Ta11Mo in Cmmm / N12 / density of states within about 0.4 eV of the Fermi energy: 1.199 states/eV per atom
Ca2ScPd4Ge3 in P-4m2 / MACE-MPA-0 (machine-learned potential) / lowest optical phonon frequency at Γ (imaginary shown as negative): 47.85 1/cm
Sb4S3Se2Te in P3m1, -1.5% uniaxial strain along [1-100] / MACE-MPA-0+D3(BJ) (machine-learned potential) / E(ε) − E(0): 0.699 meV atom⁻¹ / stress along the uniaxial loading direction (positive for tension): -0.562 GPa
Fe5PtPd3Ni in P4mm, -1.5% biaxial strain in the (100) plane / PBEsol / mean atomic volume: 12.5 Å³/atom
Fe2CoNiGe8 in Immm, -1.6% biaxial strain in the (010) plane / SevenNet-0 (machine-learned potential) / mean atomic volume: 16.7 Å³/atom
TaVW6 in Cmmm / PBEsol / mean atomic volume: 15.5 Å³/atom
Ba2CoPO6 in Fm-3m / MS-B86bl / enthalpy of formation: -1.89 eV/atom
Pd2Cu3In2 in C2/m / PBEsol / mean distance between the copper site and the 12 closest atoms: 2.758 Å
MgSn5O6 in P4mm / r2SCAN+D3(BJ) / mean atomic volume: 17.3 Å³/atom
KU2Te6 in Immm / MS-B86bl / density of states within about 0.2 eV of the Fermi energy: 1.057 states/eV per atom / near-EF spin polarization: 89.65 % / maximum local spin moment: 2.092 Bohr magnetons
DyCo3B2 in P6/mmm / PBEsol / theoretical E_gap: 0.00 eV
Ti2Rh in I4/mmm, at 7.5 GPa / r2SCAN+SOC / mean atomic volume: 14.6 Å³/atom
Ti4O4TeS3 in I4mm / r2SCAN+D3(BJ) / strong-absorption edge at α = 10 × 10⁴ cm⁻¹: 1.248 eV / power reflection coefficient at 589 nm: 40.64 % / n at 589 nm: 3.925 / extinction coefficient at 589 nm: 1.481 / n at 193 nm: 1.298 / extinction coefficient at 193 nm: 1.435
Ir8Ni in I4/mmm / PBEsol / lowest optical phonon frequency at Γ (imaginary shown as negative): 114.1 1/cm
Hf3Ti2O10 in R-3m / HSE06 / theoretical Eg (direct): 3.501 eV
Cu2NbVO6 in R3, -1.5% uniaxial strain along [0001] / WC (remark: doubtful) / me*: 2.00 mₑ